Ga<sub>4</sub>InSb<sub>5</sub> (#44) by PBEsol -> lowest zone-center optical phonon frequency (negative if imaginary) 38.55 cm⁻¹, direction-averaged lattice contribution to the thermal conductivity at 300 K 12.75 W/m-K, lattice thermal conductivity (κ<sub>xx</sub> + κ<sub>yy</sub> + κ<sub>zz</sub>)/3 at 300 K with one isotope per element 12.87 W/m-K; vs measured: Ga0.8In0.2Sb (alloy, F-43m): thermal conductivity = 0.068 W/(cm K) (polycrystal, 300 K)
B1 lead sulfide, uniaxial [110] strain of -0.5% by PBEsol -> lowest zone-center optical phonon frequency (negative if imaginary) 68.37 cm⁻¹
CdAt2 (R-3m), at 2 GPa by optB88-vdW -> lowest zone-center optical phonon frequency (negative if imaginary) 42.60 cm⁻¹
rhombohedral barium titanate, uniaxial [11-20] strain of +1.5% by PBEsol -> lowest zone-center optical phonon frequency (negative if imaginary) 74.62 cm⁻¹, mean electronic dielectric constant ε<sub>∞</sub> 5.943, mean long-wavelength refractive index 2.438; vs measured: unstrained BaTiO3 (P4mm): electronic permittivity = 5.8 (square of refractive index), refractive index = 2.365 (at 546 nm)
Nb<sub>7</sub>Ta (#123) by PBEsol -> lowest zone-center optical phonon frequency (negative if imaginary) 99.35 cm⁻¹
CdMg<sub>2</sub>Se<sub>2</sub>Te (#36), uniaxial [100] strain of -3% by r2SCAN -> lowest zone-center optical phonon frequency (negative if imaginary) 40.30 cm⁻¹, mean electronic dielectric constant ε<sub>∞</sub> 5.173, mean long-wavelength refractive index 2.274
C<sub>6</sub>NbTi<sub>5</sub> (#164), +3% axial strain along [0001] at fixed cross-section by r2SCAN -> lowest zone-center optical phonon frequency (negative if imaginary) 99.28 cm⁻¹
Cd<sub>2</sub>O<sub>3</sub>Zn (#9), pressure: 10 GPa by PBEsol -> lowest zone-center optical phonon frequency (negative if imaginary) 66.63 cm⁻¹
CoFeGaV (#216), (001) biaxial strain, ε = -0.8% by SevenNet-0 (machine-learned potential) -> lowest zone-center optical phonon frequency (negative if imaginary) 54.56 cm⁻¹
KBaV2O6 (Fm-3m) by HSE06 -> lowest zone-center optical phonon frequency (negative if imaginary) -291.8 cm⁻¹
Cu<sub>7</sub>Si (#225), uniaxial [110] strain of +0.5% by HSE06 -> lowest zone-center optical phonon frequency (negative if imaginary) 79.64 cm⁻¹
Zn4Mg2Se4TeS (Cm) by r2SCAN -> lowest zone-center optical phonon frequency (negative if imaginary) 45.00 cm⁻¹
IO<sub>6</sub>PtRb (#149) by r2SCAN -> lowest zone-center optical phonon frequency (negative if imaginary) 68.94 cm⁻¹, mean electronic dielectric constant ε<sub>∞</sub> 3.701, mean long-wavelength refractive index 1.924, birefringence (n<sub>e</sub> − n<sub>o</sub>) -0.523
CsKZrF6 (P312), -4.5% biaxial strain in the (10-10) plane, other dimensions held by r2SCAN -> lowest zone-center optical phonon frequency (negative if imaginary) -49.16 cm⁻¹, mean electronic dielectric constant ε<sub>∞</sub> 1.960, mean long-wavelength refractive index 1.400
tungsten (W) (#223), +2.4% biaxial strain in (110), no Poisson relaxation by PBEsol -> lowest zone-center optical phonon frequency (negative if imaginary) 88.91 cm⁻¹
Pt<sub>2</sub>S<sub>2</sub>SeTeTl<sub>4</sub> (#8) by PBEsol -> lowest zone-center optical phonon frequency (negative if imaginary) 17.99 cm⁻¹
NiPt<sub>2</sub>Ru<sub>3</sub> (#123), (100) biaxial strain, ε = +1.5% by HSE06 -> lowest zone-center optical phonon frequency (negative if imaginary) 86.33 cm⁻¹
Ga<sub>2</sub>NbTa<sub>2</sub> (#127), constrained to the Ta<sub>2</sub>NbSi<sub>2</sub> lattice by PET-OMAD-S (machine-learned potential) -> lowest zone-center optical phonon frequency (negative if imaginary) 86.29 cm⁻¹
Mo2Ag2Cu (I4mm), +2.4% uniaxial strain along [001], other dimensions held by MACE-MPA-0 (machine-learned potential) -> lowest zone-center optical phonon frequency (negative if imaginary) 65.30 cm⁻¹
Ba<sub>2</sub>O<sub>5</sub>W (#62), uniaxial [001] strain of +1% by PBEsol -> lowest zone-center optical phonon frequency (negative if imaginary) 43.97 cm⁻¹, mean electronic dielectric constant ε<sub>∞</sub> 4.639, mean long-wavelength refractive index 2.154
HfPtSe<sub>6</sub>Sn (#8) by rVV10 -> lowest zone-center optical phonon frequency (negative if imaginary) 35.76 cm⁻¹
AuInSb2 (P4/mmm) by PBEsol -> lowest zone-center optical phonon frequency (negative if imaginary) 36.77 cm⁻¹
Br<sub>4</sub>HfI<sub>2</sub>Rb<sub>2</sub> (#12) by PBEsol -> lowest zone-center optical phonon frequency (negative if imaginary) 18.74 cm⁻¹, mean electronic dielectric constant ε<sub>∞</sub> 3.748, mean long-wavelength refractive index 1.936
AuCaLaPd (#38) by MACE-MPA-0 (machine-learned potential) -> lowest zone-center optical phonon frequency (negative if imaginary) 59.34 cm⁻¹